Computed values

Mg10GeBi (No. 5) by PBE+D3(BJ) => formation energy from the elements -0.04 eV atom⁻¹
Mg2Zn2TeSe3 (R3m) by PET-OMat-S (machine-learned potential) => formation energy from the elements -0.85 eV atom⁻¹
AgCrTaO4 (silver chromium tantalum oxide) (No. 95) by PBE+U => formation energy from the elements -2.19 eV atom⁻¹
La2ScTaO7 (lanthanum scandium tantalum oxide) (No. 65) by PBE (remark: doubtful: it includes the strain energy of another functional's geometry) => formation energy from the elements -3.15 eV atom⁻¹
ordered BaZr0.5Ti0.5O3 (No. 99) by PBEsol => formation energy from the elements -3.30 eV atom⁻¹
anatase hafnium oxide (No. 141) by MS2 (remark: doubtful: it includes the strain energy of another functional's geometry) => formation energy from the elements -3.69 eV atom⁻¹ [observed: HfO2 (phase not stated): formation enthalpy = -273.6 kcal/mol (298.15 K, combustion calorimetry)]
PbSiSb2 (No. 160) by r²SCAN+rVV10 => formation energy from the elements 0.23 eV atom⁻¹
BaAu4P2 (R-3m) by RPBE+D3 (remark: doubtful: it includes the strain energy of another functional's geometry) => formation energy from the elements -0.25 eV atom⁻¹
Ge3C (No. 115) by PET-OMAD-S (machine-learned potential) => formation energy from the elements 0.48 eV atom⁻¹
PbTiBr6 (lead titanium bromide) (No. 146) by vdW-DF2 => formation energy from the elements -1.58 eV atom⁻¹
LaYHf2O7 (lanthanum yttrium hafnium oxide) (No. 74) by PBE (remark: doubtful: it includes the strain energy of another functional's geometry) => formation energy from the elements -3.50 eV atom⁻¹
Zr3ZnN (zirconium zinc nitride) (No. 63) by PBEsol (remark: doubtful: it includes the strain energy of another functional's geometry) => formation energy from the elements -1.00 eV atom⁻¹